LiAlI4 (I-4) was studied in PBEsol (remark: doubtful: it relaxed to a cell whose proportions differ from the given one's by over 8%), where its mean electronic relative permittivity equals 3.610, its long-wavelength refractive index (mean over directions) equals 1.900 and its birefringence (extraordinary less ordinary index) equals 0.032. TaNbC2 (Pmmn) was studied in PBEsol (remark: without LO-TO splitting), where its highest zone-center phonon frequency equals 655 cm-1. Li₂MgH₄ (#139) was studied in PBEsol (remark: without LO-TO splitting), where its highest zone-center phonon frequency equals 1674 cm-1. Within BLYP, NbWSi2C4 (P3m1) is found to have a volume of 12.5 Å³/atom. Within HSE06+D3(BJ), GeBiTe₃ (#148) is found to have a calculated smallest direct gap of 0.645 eV, a hole mass (harmonic mean over directions) of 0.219 m_e, a shear modulus (Hill average) of 19.87 GPa, a Young's modulus (Hill average) of 49.43 GPa, an elastic constant C11 of 72.12 GPa and an elastic constant C12 of 19.16 GPa. B₅N₂PAs₂ (#8) was studied in r²SCAN, where its volume equals 10.0 Å³/atom. InGa₅P₃Bi₃ (#156) was studied in PET-OMat-S (machine-learned potential), where its shear modulus (Hill average) equals 17.95 GPa, its Young's modulus (Hill average) equals 47.42 GPa, its elastic constant C11 equals 62.02 GPa, its elastic constant C12 equals 32.35 GPa, its elastic constant C13 equals 32.19 GPa and its elastic constant C33 equals 84.22 GPa. Within PBEsol, BeInAlS4 (I-4) is found to have a bulk modulus of 51 GPa. FeNi₂Se₄ (#12) was studied in optB86b-vdW, where its density of states within about 0.2 eV of the Fermi level equals 0.763 states/eV per atom, its spin polarisation near the Fermi level equals -21.18 % and its largest spin moment on one atom equals 2.384 μB. RhPt₃ (#47) was studied in r²SCAN, where its formation energy equals -0.01 eV/atom. Within PBE0-1/3, Cd₂Hg₄TeS₃Se₂ (#1) is found to have a calculated band gap of 1.82 eV. IrAsTe (P213) was studied in PBEsol (remark: without LO-TO splitting), where its highest zone-center phonon frequency equals 249 cm-1. LiNbO3-type MgTiO₃ (-1% uniaxial strain along [0001]) was studied in r²SCAN, where its mean transverse strain equals 0.221 %. Within SevenNet-0 (machine-learned potential), MgSc₂SeS₂Te (#1) is found to have a volume of 30.0 Å³/atom. Within r²SCAN, SiS₂ (#33) (+1.5% biaxial strain in the (001) plane) is found to have a calculated band gap of 3.48 eV. Within TPSS, BaMgIn₂ (#225) (on the lattice of CaMgIn2) is found to have a calculated band gap of 0.00 eV.